Task: estimate the HSE06 result for a Pt_Ce center in fluorite CeO2 (atoms exchanged with reservoirs of the pure elements) (remark: a hybrid suits this metal reservoir poorly; not checked against measurements).
Answer: formation energy with Fermi level in mid gap 12.07 eV, most stable charge with Fermi level in mid gap 0.00 e, formation energy with Fermi level at valence band top (charge +2) 8.94 eV, formation energy with Fermi level at valence band top (charge 0) 12.07 eV and formation energy with Fermi level at valence band top (charge -2) 16.06 eV